Ga2 Ru2 Sc1 (No. 127), Sc(Ru)^×, 30-atom cell by DFT (r2SCAN) (remark: doubtful: the cell's symmetry or starting geometry may have kept it from a lower structure) => average outward breathing displacement of the defect's nearest neighbours 0.113 angstrom, largest displacement magnitude among host-lattice atoms 0.211 angstrom
AlTiSiN (P63mc), (10-10) surface, 7.4 Å film by DFT (r2SCAN) => slab thickness d between the centres of the outermost atoms 7.887 angstrom